Crystal  Space group  Case  Theory  Remark  Result  measured
SrCuNiAs2  I-4m2  -  DFT-PBEsol  -  density of states within about 0.2 eV of the Fermi energy 0.384 states/eV per atom  -
MgCd3S4  R3m  Cu substituting for Mg, 1 in 4  DFT-PBE  doubtful  net μ$_{spin}$ per cell 0.949 Bohr magnetons  -
Hf$_4$Zr$_3$TiS$_{16}$  P$\bar{3}$m1, no. 164  -  MACE-MPA-0+D3(BJ) (machine-learned potential)  -  Voigt–Reuss–Hill shear modulus 24.64 GPa; Hill-averaged Young's modulus 62.40 GPa; elastic stiffness c11 155.0 GPa; elastic stiffness c12 33.35 GPa; elastic stiffness c13 13.46 GPa; elastic stiffness c33 44.88 GPa  -
CdZnSSe  P3m1, no. 156  I$_\text{S}$, substitution level 1/9  DFT-r2SCAN  -  unit cell dimension a 4.113 Å; length of lattice vector c 6.811 Å; average of the 4 shortest interatomic distances from the doping site 2.948 Å; relative change in volume per atom 4.030 %  -
HfZrSi$_2$O$_8$  I$\bar{4}$m2, no. 119  Ga$_\text{Si}$ (site 1 of 2), substitution level 1/6  DFT-PBEsol  -  ΔE$_{sub}$ 6.0 eV  -
moganite (SiO2)  C2/c  (001) surface, 3.4 Å film  DFT-r2SCAN  -  conduction band minimum below the vacuum level 3.1 eV  SiO2 (phase not stated): electron affinity = 0.9 eV
GeSi7  R3  In substituting for Ge, 1 in 4  GFN1-xTB (tight binding)  -  density of states within about 0.4 eV of the Fermi energy 0.263 states/eV per atom  -
ordered W$_{0.5}$Mo$_{0.5}$N  P3m1, no. 156  (11$\bar{2}$0) surface plane, 8.7 Å thick layer  PET-OMat-S (machine-learned potential)  -  E$_{surf}$ 1.2 J m⁻²  -
In$_3$PAs$_2$  P3m1, no. 156  (11$\bar{2}$0) surface plane, 6.4 Å thick layer  DFT-HSE06  -  conduction band minimum below the vacuum level 4.4 eV  -
HfZrO4  Cmmm  Cu substituting for Zr, 1 in 4  DFT-r2SCAN  -  unit cell dimension a 6.789 Å; cell length b 6.827 Å; length of lattice vector c 3.191 Å; average of the 6 shortest interatomic distances from the doping site 2.010 Å; relative change in volume per atom -2.490 %  -
zinc germanium diarsenide  -  (110) film, thickness ~8 Å, P replacing the outermost As atoms  DFT-PBEsol  -  ionisation energy 5.0 eV  -
Sc$_2$H$_3$P$_3$O$_9$  P6$_3$/m, no. 176  neutral V$_\text{Sc}$, 34-atom simulation cell  DFT-r2SCAN  -  net μ$_{spin}$ per cell 3 Bohr magnetons; maximum local spin moment 0.449 Bohr magnetons  -